According to r2SCAN+rVV10 with HSE06 band edges, the Te2O5(001)/Si2N2O(110) interface has a hole barrier from the film into the substrate of -0.53 eV and an electron barrier from the substrate into the film of -3.85 eV. According to r2SCAN+rVV10 with HSE06 band edges, the Mg2Ge(110)/cubic La2O3(110) interface has a hole barrier from the film into the substrate of 3.46 eV and an electron barrier from the substrate into the film of -1.03 eV. At the r2SCAN+rVV10 with dielectric-dependent hybrid r2SCAN band edges level, the GaAs(100)/GaP(100) interface, coincidence cell 2 shows a hole barrier from the film into the substrate of 0.50 eV. According to r2SCAN+rVV10 with HSE06 band edges, P42/mnm TiO2(100) on P213 FeSi(100) has a hole barrier from the film into the substrate of -2.37 eV and an electron barrier from the substrate into the film of -0.45 eV. At the r2SCAN+rVV10 with HSE06 band edges level, the GaP(110)/Cu2O(110) interface shows a hole barrier from the film into the substrate of -0.05 eV and an electron barrier from the substrate into the film of 0.21 eV. At the r2SCAN+rVV10 with HSE06 band edges level, the RbAlF4(001)/4H SiC(11-20) interface shows a hole barrier from the film into the substrate of -1.68 eV and an electron barrier from the substrate into the film of 4.84 eV. According to r2SCAN+rVV10 with HSE06 band edges, the Ba2SnO4(001)/K3P(0001) interface has a hole barrier from the film into the substrate of -2.52 eV and an electron barrier from the substrate into the film of 1.03 eV. At the r2SCAN+rVV10 level, the MgSiAs2(110)/AgGaSe2(110) interface (remark: not checked against measurements) shows a hole barrier from the film into the substrate of 0.06 eV and an electron barrier from the substrate into the film of 0.69 eV. At the r2SCAN+rVV10 with HSE06 band edges level, the ZnO(10-10)/K2Se(111) interface shows a hole barrier from the film into the substrate of -1.09 eV and an electron barrier from the substrate into the film of -1.53 eV. According to r2SCAN+rVV10 with HSE06 band edges, the cubic BN(110)/PbF4(001) interface has a hole barrier from the film into the substrate of 2.31 eV and an electron barrier from the substrate into the film of 4.35 eV. According to HSE, the InP(100)/CuBr(100) interface, coincidence cell 2 (remark: not checked against measurements) has a hole barrier from the film into the substrate of -0.58 eV and an electron barrier from the substrate into the film of -1.37 eV. At the HSE level, the cubic ZnS(110)/CuCl(110) interface (remark: not checked against measurements) shows a hole barrier from the film into the substrate of -1.05 eV and an electron barrier from the substrate into the film of 0.00 eV.